Calculated properties

Task: estimate the r²SCAN result for tetragonal Ba2Sr2CuPdO4Se2 (I-4m2, tetragonal) (remark: doubtful: the cell and its end members may not have kept one structure).
Answer: mixing energy relative to BaSrCuO2Se and BaSrPdO2Se in the I4/mmm structure -1.839 meV/atom